Formula & Case & Functional & Remark & ¹⁷O quadrupolar coupling constant C_Q [MHz] & Asymmetry parameter of the nuclear quadrupole interaction \\
\hline
low-density non-crystalline InGaZnO$_{4}$ (mass density 5.24 g/cm³) & O atom (bonded to 1 In, 1 Ga and 1 Zn; to 2 In, 1 Ga and 1 Zn without the defect; 3.16 Å from the defect) at interstitial H (charge -1; as H on metal; nearest metals Ga at 1.6 Å, In at 2.0 Å, Ga at 2.9 Å, Ga at 3.1 Å and Ga at 3.1 Å) & DFT (r2SCAN) & such values missed their lab check; a learned potential made the glass; usually not the lowest form at this charge & 3.29 & 0.21 \\